substitutional Ag at a site 1.4 Å below the Mo(100) surface; rev-vdW-DF2 (remark: run without spin, though it may be magnetic); vertical offset of Ag above the highest atoms of the clean substrate -1.04 angstrom; Ag off-centering distance 0.40 angstrom; distance between Ag and the closest Mo atom 2.89 angstrom; Bader net atomic charge Q(Ag) -0.57 e; largest atomic displacement in the host lattice 0.66 angstrom
substitutional Ag at a lattice site 4.0 Å below the ferromagnetic Ni(111) surface; rev-vdW-DF2; vertical offset of Ag above the highest atoms of the clean substrate -3.96 angstrom; Ag off-centering distance 0.05 angstrom; distance between Ag and the closest Ni atom 2.52 angstrom; Bader net atomic charge Q(Ag) -0.16 e; change in the slab's total magnetization -0.9 Bohr magnetons; largest atomic displacement in the host lattice 0.14 angstrom